Simulation summary

According to DFT (PBE), AlSc5N6 [No. 12] (+1% [100] uniaxial strain, lateral dimensions fixed) (remark: doubtful: the gap is so narrow that the bands may be inverted) has a hole eff. mass (directional harmonic avg.) of 0.385 m_0.
At the DFT (PBE) level, thortveitite (Sc2Si2O7) (remark: doubtful) shows a hole eff. mass (directional harmonic avg.) of 3.284 m_0.
At the r2SCAN meta-GGA level, an atomically thin sheet of CdSnSe2 (lattice fixed to that of SnHgSe2) shows a hole eff. mass (directional harmonic avg.) of 0.653 m_0.
At the DFT (PBE) level, cubic PbTiO3 [Pm-3m] shows a hole eff. mass (directional harmonic avg.) of 0.450 m_0.
According to MS2, Zn2CdMgO4 [No. 38] (+2.4% isotropic strain within the (001) plane) has a hole eff. mass (directional harmonic avg.) of 0.497 m_0.
According to DFT-LDA, ScInO3 [No. 161] (P = 10 GPa) has a hole eff. mass (directional harmonic avg.) of 1.808 m_0.
According to DFT (PBE), ordered Ga0.25Al0.75N [No. 8] (-1.5% equibiaxial strain in (001), other strain components zero) has a hole eff. mass (directional harmonic avg.) of 0.694 m_0.
At the DFT (PBEsol) level, AlCdInO4 [R3m] shows a hole eff. mass (directional harmonic avg.) of 2.610 m_0.
According to vdW-DF-cx, SnGe2O6 [No. 5] (lattice fixed to that of SnSi2O6) has a hole eff. mass (directional harmonic avg.) of 4.463 m_0.
According to DFT-LDA, AlB2N3 [No. 8] has a hole eff. mass (directional harmonic avg.) of 1.035 m_0.
At the r2SCAN meta-GGA level, half-Heusler FeTaSb shows a hole eff. mass (directional harmonic avg.) of 0.921 m_0, a G_VRH of 97.81 GPa, a VRH-averaged elastic modulus E of 250.0 GPa, a c11 of 354.9 GPa and a c12 of 104.1 GPa.
At the DFT (PBEsol) level, In2AlGaN4 [P3m1] (+1.6% uniaxial strain along [11-20]) shows a hole eff. mass (directional harmonic avg.) of 0.258 m_0, an energy relative to the unstrained structure of 1.971 meV per atom and a stress along the uniaxial loading direction (positive for tension) of 3.080 GPa.
According to DFT (PBE), NbTaO5 [No. 11] has a hole eff. mass (directional harmonic avg.) of 2.444 m_0.
According to DFT-LDA, PtHfS4 [No. 12] (remark: doubtful: the gap is so narrow that the bands may be inverted) has a hole eff. mass (directional harmonic avg.) of 0.931 m_0.
According to r2SCAN meta-GGA, ordered Zr0.75Ti0.25O2 [No. 38] (remark: doubtful) has a hole eff. mass (directional harmonic avg.) of 1.698 m_0.
At the DFT (PBE) level, TiSi2O6 [No. 21] (+1.5% isotropic strain within the (001) plane) (remark: doubtful) shows a hole eff. mass (directional harmonic avg.) of 2.300 m_0.
According to DFT (PBE), an atomically thin sheet of Hf3S4Se2 has a hole eff. mass (directional harmonic avg.) of 0.222 m_0.
According to PBE+D3(BJ), Cs5RbI6 [P-3m1] has a hole eff. mass (directional harmonic avg.) of 1.305 m_0.
At the r2SCAN meta-GGA level, HfCs2Br3I3 [No. 160] shows a hole eff. mass (directional harmonic avg.) of 0.820 m_0.
According to DFT (PBE), HfLu2SiO7 [No. 8] (remark: doubtful) has a hole eff. mass (directional harmonic avg.) of 1.545 m_0.
According to LAK, Hf2BiKS6 [No. 123] has a hole eff. mass (directional harmonic avg.) of 0.694 m_0.
According to revPBE+D3, Al4GeO8 [No. 12] (remark: doubtful) has a hole eff. mass (directional harmonic avg.) of 3.944 m_0.
At the GLLB-SC level, TiSi3O8 [No. 12] shows a hole eff. mass (directional harmonic avg.) of 1.752 m_0.
At the LDA+U level, WSnO5 [No. 107] (remark: doubtful) shows a hole eff. mass (directional harmonic avg.) of 1.491 m_0.
According to r2SCAN meta-GGA, LaKSiS4 [No. 11] (+2.4% isotropic strain within the (001) plane) has a hole eff. mass (directional harmonic avg.) of 0.930 m_0, an energy relative to the unstrained structure of 5.709 meV per atom and a mean in-plane stress σ∥ (positive = tensile) of 1.477 GPa.
At the DFT (PBE) level, MoTiN2O2 [No. 12] (+1% equibiaxial strain in (010), other strain components zero) shows a hole eff. mass (directional harmonic avg.) of 1.691 m_0, an energy relative to the unstrained structure of 3.016 meV per atom and a mean in-plane stress σ∥ (positive = tensile) of 3.645 GPa.
At the r2SCAN meta-GGA level, PbAl2S4 [Cccm] (+2% biaxial strain in the (001) plane) shows a hole eff. mass (directional harmonic avg.) of 0.801 m_0.
According to DFT (PBE), LuH3O3 [No. 173] has a hole eff. mass (directional harmonic avg.) of 1.089 m_0.
At the MS2 level, Lu2YSc3O9 [P3m1] (-1.5% biaxial strain in the (0001) plane) (remark: doubtful: the cell isn't fully relaxed) shows a hole eff. mass (directional harmonic avg.) of 1.016 m_0, an energy relative to the unstrained structure of 5.459 meV per atom and a mean in-plane stress σ∥ (positive = tensile) of -4.966 GPa.
At the DFT-LDA level, ordered W0.5Mo0.5Te2 [No. 59] (under uniaxial strain of +1.5% in the [001] direction) shows a hole eff. mass (directional harmonic avg.) of 1.247 m_0.
According to DFT (PBE), LuScLa2O6 [No. 123] (remark: doubtful) has a hole eff. mass (directional harmonic avg.) of 0.854 m_0.
According to r2SCAN meta-GGA, Zr3HfO8 [P4/mmm] (at 3 GPa) has a hole eff. mass (directional harmonic avg.) of 0.718 m_0.